Calculated properties

Crystal, Space group, Method, Result
Cs2RbPuF6, #225, DFT-r2SCAN, net magnetization 0.50 Bohr magnetons per atom
V2Rh3Ir3, #187, DFT-r2SCAN, bare Drude plasma energy 4.90 eV; minimum unscreened ħω_p over polarizations 4.54 eV; energy of the lowest plasmon mode 9.19 eV; percentage of solar radiation absorbed by an opaque slab 33 %; daylight transmittance of a 10 nm film 6 %; spectral width of the indefinite-permittivity range 0.00 eV
CsAlP2Se6S, #5, r²SCAN+rVV10, atomic volume 27.9 A^3/atom
RbAg2TiF8, P-1, DFT-r2SCAN, F 2p orbital occupancy per atom 5.6; occupied F 2p band center relative to the valence band maximum -3.83 eV